Calculated properties

According to rVV10, monoclinic Si4H8N2S2 (C2/c, #15) has a volume of 13.8 Å³/atom.

According to hybrid DFT (HSE06), AuBiO2 (P63/mmc) has a median energy of the optical transitions of 6.631 eV.

At the DFT (r2SCAN) level, MgSc2SiO6 (R-3) (remark: doubtful) shows a hole mass (harmonic mean over directions) of 1.113 m_e.

At the DFT (PBEsol) level, hexagonal BaMoSe3 (P63/mmc, #194) (at 3 GPa) shows a volume of 23.5 Å³/atom.

At the DFT (r2SCAN) level, tetragonal Nb2MnRu3 (P4/mmm, #123) (remark: not the ground state) shows a density of states within about 0.2 eV of the Fermi level of 0.449 states/eV per atom, a spin polarisation near the Fermi level of 8.45 % and a largest spin moment on one atom of 3.953 μB.

According to DFT (r2SCAN), cubic MgZrPdAg (F-43m, #216) has a density of states within about 0.2 eV of the Fermi level of 0.731 states/eV per atom, a mean Fermi velocity of 4.289 10⁵ m/s, a shear modulus (Hill average) of 32.85 GPa, a Young's modulus (Hill average) of 90.04 GPa, an elastic constant C11 of 146.3 GPa and an elastic constant C12 of 100.5 GPa.

At the DFT (r2SCAN) level, CrPt6P (P4/mmm) shows a net moment of 0.55 μB/atom.

According to DFT (r2SCAN), tetragonal La2Ir3RhGe4 (P-4m2, #115) (at 5 GPa) has a reflectance at 589 nm of 51.95 %, a refractive index at 589 nm of 2.626, an extinction coefficient at 589 nm of 2.952, a refractive index at 193 nm of 2.135 and an extinction coefficient at 193 nm of 1.835.